Cs3KS2 in P-4m2, Ba substituting for Cs (site 2 of 3), 1 in 12
functional: PBEsol
remark: doubtful
total spin moment m_s of the cell: 0.103 Bohr magnetons
maximum spin magnetic moment on a single atom: 0.004 Bohr magnetons